{"formula": "zinc-blende boron monoarsenide", "case": "substitutional S impurity at the As site, charge state q = 0, spin S = 1/2", "xc": "HSE06 (partly with r²SCAN force constants) + T-matrix and Boltzmann transport", "remark": "the same calculation in r2SCAN missed its lab check; leaves out scattering by the defect's spin or reorientation; from a small supercell, whose images affect the defect strongly; the force constants are rough", "defect concentration for a 10% reduction in lattice thermal conductivity at 300 K [cm⁻³]": 6.4e+17, "defect concentration for a 50% reduction in lattice thermal conductivity at 300 K [cm⁻³]": 6.4e+18}
{"formula": "beta-gallium sesquioxide", "case": "Fe interstitial, q = +3, S = 5/2, without phonon–carrier scattering, orientational average", "xc": "PBEsol (partly with r²SCAN force constants) + T-matrix and Boltzmann transport", "remark": "the same calculation in r2SCAN missed its lab check on dopants that give free carriers; the defect's scattering is probably a little low; leaves out scattering by the defect's spin or reorientation; rough, as a distortion around the defect is nearly unstable", "defect concentration for a 10% reduction in lattice thermal conductivity at 300 K [cm⁻³]": 1.4e+19, "defect concentration for a 50% reduction in lattice thermal conductivity at 300 K [cm⁻³]": 2.3e+20}
{"formula": "baddeleyite-type hafnium(IV) oxide", "case": "substitutional Mg impurity at the Hf site, defect charge +1, spin moment 1 μB, scattering by free carriers excluded, direction-averaged", "xc": "r²SCAN + T-matrix and Boltzmann transport", "remark": "this method missed its lab check on dopants that give free carriers; the defect's scattering is probably a little low; leaves out scattering by the defect's spin or reorientation; the host's anharmonic force constants fit less well than usual; rough, as a distortion around the defect is nearly unstable", "defect concentration for a 10% reduction in lattice thermal conductivity at 300 K [cm⁻³]": 1.6e+19, "defect concentration for a 50% reduction in lattice thermal conductivity at 300 K [cm⁻³]": 2.5e+20}
{"formula": "rhombohedral ZnInGaO₄ (IGZO)", "sg": "R3m", "case": "substitutional Ce impurity at the Ga site, ordered approximant, +1 charged defect, excl. free-carrier scattering, directional avg.", "xc": "HSE06 (partly with r²SCAN force constants) + T-matrix and Boltzmann transport", "remark": "the same calculation in r2SCAN missed its lab check on dopants that give free carriers; the defect's scattering is probably a little low; the real, disordered material conducts heat much less well", "defect concentration for a 10% reduction in lattice thermal conductivity at 300 K [cm⁻³]": 3.4e+19, "defect concentration for a 50% reduction in lattice thermal conductivity at 300 K [cm⁻³]": 8.5e+20}
{"formula": "GaN (gallium mononitride)", "case": "Ta interstitial, +3 charge state, excluding phonon scattering by free carriers, isotropic average", "xc": "PBEsol (partly with r²SCAN force constants) + T-matrix and Boltzmann transport", "remark": "the same calculation in r2SCAN missed its lab check on dopants that give free carriers; the defect's scattering is probably a little low; rough, as a distortion around the defect is nearly unstable", "defect concentration for a 10% reduction in lattice thermal conductivity at 300 K [cm⁻³]": 1.1e+18, "defect concentration for a 50% reduction in lattice thermal conductivity at 300 K [cm⁻³]": 1.6e+19}